At the LDA level, polar orthorhombic HfO2 (space group 29) with cation-site Be at 3.12% and compensating O vacancies on 1.56% of the O sublattice ((001) film at +2% biaxial strain, one quasi-random Hf31BeO63 cell, uniform polarization reversal with the polar and spacer layers swapping roles) (remark: not checked against measurements) shows a polarization switching barrier of 33.3 meV per formula unit, an energy of the switched state relative to the initial state, with the dopant sites unchanged of 5.6 meV per formula unit and a spontaneous polarization P_s (half the switched charge along c) of 44.5 μC/cm2.
At the r²SCAN on r²SCAN+rVV10 geometries level, a surface O atom (bonded to H and 2 La, and to Zr of the adsorbate; 0.2 Å above the adsorbate-free surface's top heavy atom) beside the adsorbed product of the step O-Zr(NEtMe)3* + H2O → O-Zr(NEtMe)2(OH)* + HNEtMe (earlier: Zr(NEtMe)4 binds at O-H and loses NEtMe as HNEtMe) on hydroxyl-covered hexagonal La2O3(0001) bearing 10.0 OH groups per square nanometer (coverage 0.83 per nm²) (remark: one of several forms of this termination; the surface is metastable, as it has a lower form; the product may have lower forms; a little less sure, as it converged slowly) shows a q_Bader(O) with the core hole (hole charge included) of -0.86 e.
At the r²SCAN level, Ta_Hf in ordered Hf0.5Zr0.5O2 (Pc) (net spin 0 μB at charge +1 and 1 μB at charge 0) shows a ΔQ (+1/0) of 1.46 amu^½ Å and a maximum displacement of any atom between the q = +1 and q = 0 geometries of 0.10 Å.
According to r²SCAN+rVV10, the reaction O-SbCl2* + Te(SiMe3)2 → O-SbCl(Te(SiMe3))* + SiMe3Cl (ligand swap with a co-reactant; following O-H* + SbCl3 → O-SbCl2* + HCl; the grafted Sb is bonded to one O of the surface) on silanol-terminated SiO2(101) in the α-cristobalite structure, α_OH = 4.9 OH/nm² (single silanols only) (1.63 nm² cell) (remark: not checked against measurements) has a binding energy before reaction (negative if bound) of -1.01 eV, a reaction energy from separated reactants to separated products of -0.44 eV, a best-site reaction energy including product desorption, from separated reactants to separated products (best of the sites found) of -0.79 eV, a reaction energy ΔE, separated reactants → adsorbed products (before desorption) of -1.17 eV and a desorption energy of the gas-phase product of 0.74 eV.
According to harmonic transition-state theory on RPBE//rev-vdW-DF2, I transfer from adsorbed CH3CH2I to the surface, leaving adsorbed C2H5, on Ru(0001) already bearing 1.9 MeCp ligands per square nanometer (1.59 nm² cell) (remark: any barrier to entering the layer is left out; further bonds break past the saddle) has a log10(reaction probability per collision from the gas) at 300 °C, site blocking by the layer ignored of -4.1.
According to HSE06, the V_Mg–Na_Mg pair in rock-salt magnesium monoxide (charge -1, spin 1, about C2v symmetry, nucleus: Na with 6 O at 2.21 to 2.25 Å, part of the defect, 2.25 Å from the atom with the most spin) (remark: the isotropic part lacks core polarization) has a principal ²³Na hyperfine coupling constant (smallest in magnitude) of -1.82 MHz, an A(²³Na) principal component of intermediate magnitude of -2.75 MHz and a principal ²³Na hyperfine coupling constant (largest in magnitude) of -4.54 MHz.
According to rev-vdW-DF2, atomic H adsorbed on Si-terminated tetragonal WSi2(112) precovered with 14.5 Si per nm² (1.24 nm² cell) (remark: the surface itself rearranges; the search may have missed a lower arrangement of the layer) has a d_min(H–Si), adsorbate H to surface Si of 1.50 Å.
At the HSE06 ΔSCF on r²SCAN geometries level, an In atom (with a share of the trapped electrons; neighbours O at 2.08, 2.20, 2.24 and 2.25 Å; nearest metal Zn at 2.71 Å; 2.08 Å from the defect) at an O vacancy (charge 0; the missing O was bonded to 3 In and 1 Zn; nearest metals Zn at 1.6 Å, In at 2.1 Å, In at 2.3 Å, In at 2.8 Å and In at 2.9 Å) in a-In–Ga–Zn–O with cation ratio In:Ga:Zn = 5:1:6 (remark: not checked against measurements; a learned potential made the glass) shows an In 3d core-level shift (CLS) from the mean In binding energy in the pristine film of -0.62 eV.
According to HSE06, defect complex of C_O and F near the interface of amorphous SiO2 on amorphous InGaZnO4 (1.7 Å into the amorphous InGaZnO4 from interface 1) (remark: one site in one model; includes a wider rearrangement of the stack; an unsure charge correction; not checked against measurements) has a dissociation energy for release of a free F atom, defect charge q = +5 in both initial and final states of 5.26 eV.
At the harmonic transition-state theory on optB88-vdW//rev-vdW-DF2 level, adsorbed BH3 → adsorbed BH2 + adsorbed H on Ir(111) bearing 2.5 Me-amd ligands per nm² (1.61 nm² cell, Me-amd: N,N'-dimethylacetamidinate) (remark: the same calculation in rev-vdW-DF2 missed its lab check on clean surfaces' barriers; no saddle was found on the path; further bonds break past the saddle) shows a log10(k_1/s⁻¹), forward step, T = 200 °C of 12.8, a log10(k_1/s⁻¹), forward step, T = 300 °C of 12.9, a log10(k_1/s⁻¹), forward step, T = 400 °C of 13.0 and a log10 of the reverse rate coefficient in s⁻¹ per surface site at 300 °C, for unit coverages of the reacting species of 13.1.
According to r²SCAN, a Ga atom (with a share of the trapped electrons; neighbours O at 1.94, 1.97 and 2.06 Å; nearest metal Zn at 2.44 Å; 3.0 Å from the defect) at interstitial H (charge -1; as a hydroxyl; nearest metals Ga at 2.4 Å, Zn at 2.7 Å, Ga at 2.7 Å, Ga at 3.0 Å and Zn at 3.1 Å) in gallium zinc oxide (amorphous, 2 Ga per 1 Zn) (remark: such values missed their lab check; a learned potential made the glass; metals trap two of the electrons) has a ⁷¹Ga C_Q of -23.7 MHz and an electric field gradient asymmetry parameter of 0.82.
At the harmonic transition-state theory on optB88-vdW//rev-vdW-DF2 level, the decomposition of *CH3NC(CH3)NCH2 to *CH3NC(CH3)N and *CH2 over ScSi(010) terminated by both Sc and Si (lattice constants c < a < b) (remark: the same calculation in rev-vdW-DF2 missed its lab check on barriers) shows a log10(k_1/s⁻¹), forward step, T = 200 °C of 1.4, a log10(k_1/s⁻¹), forward step, T = 300 °C of 3.6, a log10(k_1/s⁻¹), forward step, T = 400 °C of 5.1, a log10 of the reverse rate coefficient in s⁻¹ per surface site at 300 °C, for unit coverages of the reacting species of 0.5 and a log10 of the reaction probability per gas-surface collision at 300 °C of 0.0.